r²SCAN predicts that BaYMg4 (space group F-43m) has an average Ba Bader charge of 0.86 e, an average Y Bader charge of 0.98 e and an average Mg Bader charge of -0.46 e.